Calculations on monoclinic Al2As8B5Sc (Cm) with r2SCAN meta-GGA yield a volume of 17 Å³/atom.
With r2SCAN meta-GGA, we obtain for tetragonal Ag4Na4SSeTe2 (I4mm) (under biaxial strain of +2.4% in the (001) plane) an energy relative to the unstrained cell of 4.458 meV/atom and a mean in-plane stress, positive in tension of 1.188 GPa.
Calculations on orthorhombic PtRu11 (Pmm2) with LDA (VWN) yield a density of states within about 0.4 eV of the Fermi level of 0.869 states/eV per atom.
Calculations on monoclinic GePdPtSi (P21/m) ((100) in-plane biaxial strain of +1%, no out-of-plane cell relaxation) with CHGNet 0.3.0 (machine-learned potential) yield an energy relative to the unstrained cell of -16.68 meV/atom and a mean in-plane stress, positive in tension of 0.836 GPa.